BaMgAuZn (space group R3m) was studied in HSE06, where its density of states within about 0.4 eV of the Fermi level equals 0.487 states/eV per atom.
Within BEEF-vdW, a Ta-for-Zr substitution (site 1 of 2) in hexagonal MoZrHfN3 (space group P-6m2, #187) (1 in 8) is found to have a density of states within about 0.4 eV of the Fermi level of 0.529 states/eV per atom.
Within optB86b-vdW, Au substituting for Pd in B2 PdAl (space group Pm-3m) (1 in 16) is found to have a density of states within about 0.4 eV of the Fermi level of 0.328 states/eV per atom.
O substituting for S in TaS2 (space group R-3m) (12.5% O) was studied in optB88-vdW, where its density of states within about 0.4 eV of the Fermi level equals 0.478 states/eV per atom.